First-principles data

Within HSE06 on r²SCAN geometries, an H atom (neighbours Zn at 1.58 Å (which has 4 O); nearest O at 2.61 and 2.72 Å; H at 1.68 Å) at two interstitial H from a split H2 (charge 0; as one H on metal and a hydroxyl; the metals nearest to either H are Zn at 1.6 Å, In at 2.7 Å, In at 2.8 Å, Zn at 2.8 Å and In at 3.1 Å) in amorphous In-Ga-Zn-O (In:Ga:Zn = 2:1:2) (remark: such values missed their lab check, which had only other elements; a learned potential made the glass) is found to have a ²H quadrupole coupling constant C_Q of 0.069 MHz and a quadrupolar asymmetry of 0.03.

Within harmonic transition-state theory on rev-vdW-DF2, the reaction Ru(Me-amd)2(CO)2* → Ru(Me-amd)2(CO)* + CO* on Ru(10-15) precovered with 5.9 Si per nm² (1.69 nm² cell, Me-amd: N,N'-dimethylacetamidinate) (remark: this method missed its lab check on clean surfaces' barriers; no saddle, as the path falls straight to the products; may be too fast, as any rise to the separated fragments isn't counted) is found to have a log10 of the reaction probability per gas-surface collision at 300 °C of 0.0.

Within PBEsol on r²SCAN geometries, vacancy-assisted Na migration in Nb4N3 [I4/mmm, No. 139] (Nb-substitutional, in a pair with V_Nb, rich limits at Δμi = 0 or zero vacancy formation energy, whichever is reached first, without other compounds) (remark: the same calculation in r2SCAN missed its lab check; diffusion in real samples may be far faster) is found to have an Ea for diffusion, equilibrium cv, Nb-rich of 5.74 eV and an Ea for diffusion, equilibrium cv, N-rich of 3.70 eV.

Within ωB97M-V/C-PCM//B3LYP-D4, the aqueous Si-Si bond oxidation reaction SiH(SiH3)2-SiH3 + H2O2 (cluster model of silicon) (extra explicit H2O: 6, etchant: 1 mol/L, reaction type: multistep oxidation) (remark: this method missed its lab check; the change with temperature is unreliable) is found to have a log₁₀(k_TST/s⁻¹) per bond (80 °C, [etchant] = 1 M) of -7.8.